At the DFT-r2SCAN level, O vacancy with 2 added H atoms near the amorphous HfO2/amorphous InGaZn4O7 interface (z = 6.7 Å into amorphous InGaZn4O7, with z = 0 at interface 1) (remark: one site in one model; a lower structure may be missing; the passivant doesn't stay bonded at the defect; includes a wider rearrangement of the stack; not checked against measurements) shows a binding energy (positive if bound) relative to 2 separate atoms of interstitial H 5.8 Å into the amorphous InGaZn4O7 (Fermi level at the VBM of amorphous InGaZn4O7) of -0.29 eV, a binding energy (positive if bound) relative to 2 separate atoms of interstitial H 5.8 Å into the amorphous InGaZn4O7 (Fermi level at mid-gap of amorphous InGaZn4O7) of -0.29 eV and a binding energy (positive if bound) relative to 2 separate atoms of interstitial H 5.8 Å into the amorphous InGaZn4O7 (Fermi level at the CBM of amorphous InGaZn4O7) of -0.29 eV.